DFT-r2SCAN gives a free-standing 2D crystal of WSeTe an ionization potential of 4.99 eV.
WC gives a Pd-on-Ti substitution in titanium dioxide in Pnma (1 in 8) (remark: doubtful: it includes the strain energy of another functional's geometry) a substitution energy of 10.18 eV.